ZrPt2Se5Te [Cm, #8], atomically thin sheet, 3 monolayers / rVV10 (remark: doubtful) / electron effective mass: 0.61 m₀
Sc2SnGeSb2Te8 [Pm] / r2SCAN+rVV10 / electron effective mass: 0.30 m₀
Mg2Al2Se3Te2 [P-3m1], sheet, 1 layer / GAM / electron effective mass: 0.27 m₀
Pb2CdSe2Te [P-3m1, #164] / WC / electron effective mass: 0.20 m₀
Al3GaS4F4 [P3m1, #156] / rVV10 / electron effective mass: 0.34 m₀
KTlCdSnTe4 [I222, #23] / HSE06 hybrid DFT / electron effective mass: 0.31 m₀
Ba2SbAs3P2 [P1, #1] / r2SCAN meta-GGA / electron effective mass: 0.43 m₀
Zn6SiGe2O12 [P1, #1] / GGA-PBEsol / electron effective mass: 0.30 m₀
CaZrO3 [R-3, #148] / HSE12s / electron effective mass: 1.95 m₀
CsRbK2PdPtTe4 [P1] / TPSS (remark: doubtful) / electron effective mass: 0.52 m₀
Al2Te5 [I4/m, #87] / r2SCAN meta-GGA / electron effective mass: 0.44 m₀
Pb8Cd2TeS3Se6 [Pm, #6] / GAM / electron effective mass: 0.25 m₀
Ta2WMoO11 [R3m], sheet, 1 layer / TPSS / electron effective mass: 0.61 m₀
Mg2Ge3O8 [C2/m, #12] / BLYP / electron effective mass: 0.35 m₀
Pb3CdSeTe3 [Cm] / r2SCAN meta-GGA / electron effective mass: 0.20 m₀
Si3GeC4 [Amm2, #38] / HSE06 hybrid DFT / electron effective mass: 0.35 m₀
YGaF6 [Fm-3m, #225] / BLYP / electron effective mass: 0.64 m₀
CsKCd2P2 [C2/m, #12] / AM05 / electron effective mass: 0.05 m₀
In2Al3Sb5 [Imm2, #44] / SCAN+rVV10 / electron effective mass: 0.05 m₀
K4LiAg3Se4 [I-42m, #121] / GGA-PBEsol / electron effective mass: 0.16 m₀
Al2Ga4SeS5 [Cm, #8] / DFT-LDA (remark: doubtful) / electron effective mass: 0.51 m₀
Al2PAs [I-42d] / rSCAN (remark: doubtful) / electron effective mass: 0.32 m₀
YSc2InN4 [Imma, #74] / GGA-PBEsol / electron effective mass: 0.26 m₀
γ-InSe [R3m, #160], atomically thin sheet, 3 monolayers / rVV10 / electron effective mass: 0.13 m₀
Al2Se3 [Cmc21] / HSE06+D3(BJ) / electron effective mass: 0.46 m₀
Cs2CdF4 [I4/mmm, #139] / r2SCAN meta-GGA / electron effective mass: 0.49 m₀
La4N2O3 [C2/m, #12] / EV93 / electron effective mass: 1.18 m₀
Mg2AgAlS4 [I-42m, #121] / GGA-PBEsol / electron effective mass: 0.23 m₀
CsVCl6 [C2/m, #12] / MS0 (remark: doubtful) / electron effective mass: 3.11 m₀
4H-AgI [P63mc], sheet, 1 layer / r2SCAN+D3(BJ) / electron effective mass: 0.43 m₀
In3AlP2SbAs [Cm] / GGA-PBEsol (remark: doubtful: the gap is so narrow that the bands may be inverted) / electron effective mass: 0.04 m₀
CsCrSe2 [R-3m, #166] / GGA-PBEsol / electron effective mass: 0.51 m₀